{"formula": "clean TiN(100) vs. a-SiO2 with 4.1 OH/nm²", "case": "initial uptake of bis(ethylbenzene)molybdenum with no inhibitor, p_precursor = 10 Pa", "xc": "transition-state theory on optB88-vdW//r2SCAN+rVV10 (no better than guessing on published processes)", "remark": "r2SCAN+rVV10 missed its lab check on sticking probabilities; first steps on ideal surfaces, not a film's selectivity; one patch of a glass that a learned potential made; the limits are for a further step that takes 1 s or no time; the slab has a lower form; this approach missed its lab check on selectivity; uptake on SiO2 is rough; uptake on TiN(100) may be too high", "lower bound on log₁₀(r_TiN(100)/r_SiO2) at 150 °C": -3.6, "lower bound on log₁₀(r_TiN(100)/r_SiO2) at 250 °C": -2.0, "lower bound on log₁₀(r_TiN(100)/r_SiO2) at 350 °C": -1.7, "upper limit of log10 of the uptake rate on TiN(100) over that on SiO2 at 150 °C": 3.2, "upper limit of log10 of the uptake rate on TiN(100) over that on SiO2 at 250 °C": 2.3, "upper limit of log10 of the uptake rate on TiN(100) over that on SiO2 at 350 °C": 4.2}